compound; system; theory; remark; result
HI* + O* -> OH* + I* step on the Mo(111) slab; -; harmonic transition-state theory on r2SCAN+rVV10//rev-vdW-DF2; the same calculation in rev-vdW-DF2 missed its lab check on barriers; "lg(k_f/s⁻¹) at 200 °C, site-normalised, unit coverages 8.4; lg(k_f/s⁻¹) at 300 °C, site-normalised, unit coverages 9.2; lg(k_f/s⁻¹) at 400 °C, site-normalised, unit coverages 9.7; common logarithm of the rate constant of the back reaction in s⁻¹ per site, at 300 °C and unit coverages -7.5"
AlI* + H* → Al* + HI* on Al/Ir-terminated IrAl(110); -; harmonic transition-state theory on rev-vdW-DF2; "this method missed its lab check on barriers; probably too high; only an estimate, as no saddle converged"; "lg(k_f/s⁻¹) at 200 °C, site-normalised, unit coverages -12.7; lg(k_f/s⁻¹) at 300 °C, site-normalised, unit coverages -8.1; lg(k_f/s⁻¹) at 400 °C, site-normalised, unit coverages -4.8; common logarithm of the rate constant of the back reaction in s⁻¹ per site, at 300 °C and unit coverages 9.6"
loss of a C atom from CNH2* to the Ni/Si-terminated NiSi(111) surface, leaving NH2* + C*; -; harmonic transition-state theory on r2SCAN+rVV10//rev-vdW-DF2; the same calculation in rev-vdW-DF2 missed its lab check on barriers; "log10 k_fwd (s⁻¹) at 200 °C 4.7; log10 k_fwd (s⁻¹) at 300 °C 6.3; log10 k_fwd (s⁻¹) at 400 °C 7.5"
CH2NH* → CH2* + NH* on Al-terminated θ-CuAl2(001); -; harmonic transition-state theory on RPBE//rev-vdW-DF2; -; "log10 k_fwd (s⁻¹) at 200 °C -0.5; log10 k_fwd (s⁻¹) at 300 °C 2.1; log10 k_fwd (s⁻¹) at 400 °C 3.9; common logarithm of the rate constant of the back reaction in s⁻¹ per site, at 300 °C and unit coverages -7.4; common logarithm of the reaction probability per molecule striking the surface from the gas at 300 °C -0.2"
dissociation of adsorbed SiCl3F into SiCl3* and F* on Si-terminated Mo3Si(110); -; harmonic transition-state theory on r2SCAN+rVV10//rev-vdW-DF2; "the same calculation in rev-vdW-DF2 missed its lab check on barriers; DFT didn't follow the whole path"; "log10 k_fwd (s⁻¹) at 200 °C 7.1; log10 k_fwd (s⁻¹) at 300 °C 8.0; log10 k_fwd (s⁻¹) at 400 °C 8.6; common logarithm of the rate constant of the back reaction in s⁻¹ per site, at 300 °C and unit coverages 2.1; common logarithm of the reaction probability per molecule striking the surface from the gas at 300 °C -4.6"
reaction Ta(N(CH3)2)3(NH3)* → Ta(N(CH3)2)3(NH2)* + H* on N-terminated ε-TaN(10-11); -; harmonic transition-state theory on RPBE//rev-vdW-DF2; -; "log10 k_fwd (s⁻¹) at 200 °C 9.5; log10 k_fwd (s⁻¹) at 300 °C 10.1; log10 k_fwd (s⁻¹) at 400 °C 10.6; common logarithm of the rate constant of the back reaction in s⁻¹ per site, at 300 °C and unit coverages -3.7"
dissociation of adsorbed NbF5 into NbF4* and F* on Si-terminated NbSi2(10-12); -; harmonic transition-state theory on RPBE//rev-vdW-DF2; the reactant is unbound in this method, so this means little; "log10 k_fwd (s⁻¹) at 200 °C 13.0; log10 k_fwd (s⁻¹) at 300 °C 13.0; log10 k_fwd (s⁻¹) at 400 °C 12.9"
decomposition of adsorbed Ni(CH3)Cl to adsorbed NiCl and adsorbed CH3 on Al/Ni-terminated NiAl(110); -; harmonic transition-state theory on RPBE//rev-vdW-DF2; -; "log10 k_fwd (s⁻¹) at 200 °C 5.8; log10 k_fwd (s⁻¹) at 300 °C 7.0; log10 k_fwd (s⁻¹) at 400 °C 7.8; common logarithm of the rate constant of the back reaction in s⁻¹ per site, at 300 °C and unit coverages 11.4"
surface reaction NO(ads) → N(ads) + O(ads) on Si-terminated C49-phase TiSi2(021) (a < c < b setting); -; harmonic transition-state theory on optB88-vdW//rev-vdW-DF2; "the same calculation in rev-vdW-DF2 missed its lab check on barriers; the surface itself rearranges"; "log10 k_fwd (s⁻¹) at 200 °C 13.0; log10 k_fwd (s⁻¹) at 300 °C 13.0; log10 k_fwd (s⁻¹) at 400 °C 13.1; common logarithm of the rate constant of the back reaction in s⁻¹ per site, at 300 °C and unit coverages -16.6"
the reaction CH2CH* → CH2C* + H* on Rh(211); -; harmonic transition-state theory on RPBE//rev-vdW-DF2; -; "log10 k_fwd (s⁻¹) at 200 °C 7.9; log10 k_fwd (s⁻¹) at 300 °C 8.8; log10 k_fwd (s⁻¹) at 400 °C 9.4; common logarithm of the rate constant of the back reaction in s⁻¹ per site, at 300 °C and unit coverages 6.6"
reaction Ru(EtCp)(dmpd)* → Ru(CH3C(CH2)CHC(CH2)CH2)(EtCp)* + H* on Ru(10-15); dmpd: 2,4-dimethylpentadienyl; harmonic transition-state theory on r2SCAN+rVV10//rev-vdW-DF2; "the same calculation in rev-vdW-DF2 missed its lab check on barriers; the barrier may be far too high, as the path may not begin at the reactant's lowest pose"; "log10 k_fwd (s⁻¹) at 200 °C 2.6; log10 k_fwd (s⁻¹) at 300 °C 4.5; log10 k_fwd (s⁻¹) at 400 °C 5.7; common logarithm of the rate constant of the back reaction in s⁻¹ per site, at 300 °C and unit coverages -9.0; common logarithm of the reaction probability per molecule striking the surface from the gas at 300 °C 0.0"
decomposition of adsorbed SiI3 to adsorbed SiI2 and adsorbed I on silicon-terminated TiSi(210) (indexed with b < c < a); -; harmonic transition-state theory on optB88-vdW//rev-vdW-DF2; "the same calculation in rev-vdW-DF2 missed its lab check on barriers; an adsorbate has partly split; further bonds break past the saddle"; "log10 k_fwd (s⁻¹) at 200 °C 11.8; log10 k_fwd (s⁻¹) at 300 °C 11.9; log10 k_fwd (s⁻¹) at 400 °C 11.9"
dissociation of adsorbed SiH4 into SiH3* and H* on Si-terminated TaSi2(10-12); -; harmonic transition-state theory on RPBE//rev-vdW-DF2; -; "log10 k_fwd (s⁻¹) at 200 °C 12.9; log10 k_fwd (s⁻¹) at 300 °C 12.9; log10 k_fwd (s⁻¹) at 400 °C 13.0; common logarithm of the rate constant of the back reaction in s⁻¹ per site, at 300 °C and unit coverages 9.2; common logarithm of the reaction probability per molecule striking the surface from the gas at 300 °C -1.9"
CHCC* → CH* + C2* on W(110); -; harmonic transition-state theory on rev-vdW-DF2; this method missed its lab check on barriers; "log10 k_fwd (s⁻¹) at 200 °C 9.8; log10 k_fwd (s⁻¹) at 300 °C 10.4; log10 k_fwd (s⁻¹) at 400 °C 10.8; common logarithm of the rate constant of the back reaction in s⁻¹ per site, at 300 °C and unit coverages -0.8"
reaction Ni(tmeda)* → Ni(CH3N(CH3)CH2CHN(CH3)CH3)* + H* on Ni-terminated δ-Ni2Si(100) (axes b < a < c); tmeda: tetramethylethylenediamine; harmonic transition-state theory on optB88-vdW//rev-vdW-DF2; "the same calculation in rev-vdW-DF2 missed its lab check on barriers; the barrier may be too low, as DFT didn't follow the whole path"; "log10 k_fwd (s⁻¹) at 200 °C 1.5; log10 k_fwd (s⁻¹) at 300 °C 3.5; log10 k_fwd (s⁻¹) at 400 °C 5.0; common logarithm of the rate constant of the back reaction in s⁻¹ per site, at 300 °C and unit coverages 5.8"
reaction Al(N(CH3)2)2(Cp)* → Al(N(CH3)2)2* + (Cp)* on Al-terminated RuAl(100); -; harmonic transition-state theory on r2SCAN+rVV10//rev-vdW-DF2; the same calculation in rev-vdW-DF2 missed its lab check on barriers; "log10 k_fwd (s⁻¹) at 200 °C 9.2; log10 k_fwd (s⁻¹) at 300 °C 10.1; log10 k_fwd (s⁻¹) at 400 °C 10.7; common logarithm of the rate constant of the back reaction in s⁻¹ per site, at 300 °C and unit coverages 10.1; common logarithm of the reaction probability per molecule striking the surface from the gas at 300 °C 0.0"
formation of Ir(CO)3* and CH3CHCH2* from Ir(CH2CHCH2)(CO)3* and H* on the Si-terminated (011) facet of IrSi (unit cell with b < a < c); -; harmonic transition-state theory on r2SCAN+rVV10//rev-vdW-DF2; "the same calculation in rev-vdW-DF2 missed its lab check on barriers; a much lower path may exist; DFT didn't follow the whole path"; "lg(k_f/s⁻¹) at 200 °C, site-normalised, unit coverages -7.8; lg(k_f/s⁻¹) at 300 °C, site-normalised, unit coverages -4.1; lg(k_f/s⁻¹) at 400 °C, site-normalised, unit coverages -1.6; common logarithm of the rate constant of the back reaction in s⁻¹ per site, at 300 °C and unit coverages -11.2"
reaction SiN(C(CH3)(NCH(CH3)2))(CH(CH3)2)* → iPr-amd* + Si* on Si-terminated NiSi2(111); iPr-amd: N,N'-diisopropylacetamidinate; harmonic transition-state theory on rev-vdW-DF2; this method missed its lab check on barriers; "log10 k_fwd (s⁻¹) at 200 °C 4.6; log10 k_fwd (s⁻¹) at 300 °C 6.2; log10 k_fwd (s⁻¹) at 400 °C 7.3; common logarithm of the rate constant of the back reaction in s⁻¹ per site, at 300 °C and unit coverages 3.0"
dissociation of adsorbed CH2NH2 into CHNH2* and H* on Si-terminated CoSi2(111); -; harmonic transition-state theory on optB88-vdW//rev-vdW-DF2; the same calculation in rev-vdW-DF2 missed its lab check on barriers; "log10 k_fwd (s⁻¹) at 200 °C 9.8; log10 k_fwd (s⁻¹) at 300 °C 10.6; log10 k_fwd (s⁻¹) at 400 °C 11.1; common logarithm of the rate constant of the back reaction in s⁻¹ per site, at 300 °C and unit coverages 10.6"
Ta(CH3C(CH2)CH3)Cl4* dissociation to TaCl4* and CH3C(CH2)CH3* on Al-terminated Al3Ta(110); -; harmonic transition-state theory on r2SCAN+rVV10//rev-vdW-DF2; the same calculation in rev-vdW-DF2 missed its lab check on barriers; "log10 k_fwd (s⁻¹) at 200 °C 9.7; log10 k_fwd (s⁻¹) at 300 °C 10.2; log10 k_fwd (s⁻¹) at 400 °C 10.6"
reaction Mo(N(CH3)2)4* + H* → Mo(N(CH3)2)3* + HN(CH3)2* on Mo/N-terminated β-Mo2N(001); -; harmonic transition-state theory on optB88-vdW//rev-vdW-DF2; "the same calculation in rev-vdW-DF2 missed its lab check on barriers; a lower path, on which other bonds change too, may exist"; "lg(k_f/s⁻¹) at 200 °C, site-normalised, unit coverages 0.6; lg(k_f/s⁻¹) at 300 °C, site-normalised, unit coverages 2.9; lg(k_f/s⁻¹) at 400 °C, site-normalised, unit coverages 4.5; common logarithm of the rate constant of the back reaction in s⁻¹ per site, at 300 °C and unit coverages -9.5"
reaction Ti(CH3CH(CH3)O)4(NH3)* → Ti(CH3CH(CH3)O)4(NH2)* + H* on N/Ti-terminated TiN(100); -; harmonic transition-state theory on optB88-vdW//rev-vdW-DF2; "the same calculation in rev-vdW-DF2 missed its lab check on barriers; the barrier may be too low, as DFT didn't follow the whole path"; "log10 k_fwd (s⁻¹) at 200 °C -10.1; log10 k_fwd (s⁻¹) at 300 °C -6.0; log10 k_fwd (s⁻¹) at 400 °C -3.1; common logarithm of the rate constant of the back reaction in s⁻¹ per site, at 300 °C and unit coverages -8.1"
the reaction PtCl(CO)2* → PtCl(CO)* + CO* on Si-terminated PtSi(011) (axes b < a < c); -; harmonic transition-state theory on optB88-vdW//rev-vdW-DF2; "the same calculation in rev-vdW-DF2 missed its lab check on barriers; a bond is so stretched that an adsorbate may be little more than its pieces; the barrier may be too low, as DFT didn't follow the whole path"; "log10 k_fwd (s⁻¹) at 200 °C 7.8; log10 k_fwd (s⁻¹) at 300 °C 8.8; log10 k_fwd (s⁻¹) at 400 °C 9.5"
the reaction SiF* + H* → HF* + Si* on Ir(111); -; harmonic transition-state theory on optB88-vdW//rev-vdW-DF2; the same calculation in rev-vdW-DF2 missed its lab check on barriers; "lg(k_f/s⁻¹) at 200 °C, site-normalised, unit coverages -11.2; lg(k_f/s⁻¹) at 300 °C, site-normalised, unit coverages -7.0; lg(k_f/s⁻¹) at 400 °C, site-normalised, unit coverages -4.0; common logarithm of the rate constant of the back reaction in s⁻¹ per site, at 300 °C and unit coverages 9.3"